compound, symmetry, theory, formation energy [eV per atom]
SrBiVO5, P-1, r2SCAN meta-GGA, -2.53